Computed values

## trigonal W2TiMoS8 (P3m1, No. 156), vanadium-on-Mo substitution, 1 in 4
r²SCAN+D3(BJ) results
cell length a: 3.206 angstrom
unit-cell parameter c: 24.41 angstrom
average distance from the dopant site to its 6 nearest neighbors: 2.355 angstrom
volumetric strain based on volume per atom: -0.398 %